RbSbO₂ [C2/c] by optB88-vdW (remark: doubtful: it includes the strain energy of another functional's geometry) -> formation energy per atom -1.64 eV atom⁻¹